Within rev-vdW-DF2//r2SCAN+rVV10, the reaction H(g) + NH2* → NH* + H2(g) (abstraction by a radical) at a surface C atom on otherwise H-covered diamond(001)-2×1 (a neighbouring C bears H, 1.01 nm² cell) (remark: not checked against measurements) is found to have an E$_{ads}$ before reaction (negative = bound) of -0.13 eV, a reaction energy after desorption of the gaseous product, relative to the separated reactants of -0.43 eV, an energy of reaction from isolated reactants to adsorbed products, before any product desorbs of -0.49 eV and a desorption energy of the gaseous product of 0.06 eV.

Within DFT (r2SCAN), N incorporated on the P sublattice neighboring the In vacancy in cubic indium phosphide (space group F$\bar{4}$3m) (charge state -3) is found to have a mean Bader charge per atom for 3 In atoms lying 2.8 Å from the defect center of 1.00 e, a mean Bader charge per atom for 3 P atoms lying 3.0 Å from the defect center of -0.66 e, a mean Bader charge per atom for 6 In atoms lying 4.3 Å from the defect center of 0.78 e and a mean Bader charge per atom for 3 P atoms lying 5.1 Å from the defect center of -0.84 e.

Within LAK on r2SCAN geometries, a Zn atom (bonded to 4 O; 2.28 Å from the defect) at interstitial H (charge -1; as a hydroxyl; nearest metals Zn at 2.3 Å, Zn at 2.5 Å, Zn at 2.6 Å, Zn at 2.6 Å and Ga at 2.8 Å) in amorphous Ga-Zn oxide (Ga:Zn = 1:1) (remark: such values missed their lab check; a learned potential made the glass; metals trap two of the electrons) is found to have a ⁶⁷Zn quadrupole coupling C_Q (eQV_zz/h) of -18.1 MHz.

Within RPBE//rev-vdW-DF2, the reaction Co(tmeda)Cl2* → Co(CH3N(CH3)CH2CHN(CH3)CH3)Cl2* + H* on Si-terminated CoSi2(111) precovered with 8.1 Cl per nm² (1.49 nm² cell, tmeda: tetramethylethylenediamine) (remark: the surface itself rearranges; the barrier may be far too high, as the path may not begin at the reactant's lowest pose) is found to have a forward barrier E$_{a}$,fwd, referenced to the adsorbed reactant of 3.33 eV.